DFT results

Calculations on zinc-blende AlN with GW (G₀W₀@PBE) yield a theoretical band gap E$_g$ of 4.62 eV. Measurements on it find a band gap of 5.34 eV (zincblende).

With PBEsol, we obtain for Ta5TiC3Si3 [Cm] (-2.25% biaxial strain in the (001) plane) a d$_{max}$ from C to its first coordination shell of 2.412 Å and a perpendicular strain ε$_⊥$ along the (001) normal of 2.586 %.

Calculations on TiMo3Se4Te4 [P3m1] (-2% biaxial strain in the (0001) plane) with PBE+D3(BJ) yield a density of electronic states g(E) within roughly 0.4 eV on either side of the Fermi level of 0.340 states/eV per atom, a strain energy E$_s$ of 9.763 meV per atom and an average of the two in-plane principal stresses (tension taken as positive) of -3.438 GPa.

With MACE-MPA-0+D3(BJ) (machine-learned potential), we obtain for Al$_5$InN$_6$ [No. 155] a volume of 10.6 Å³ per atom.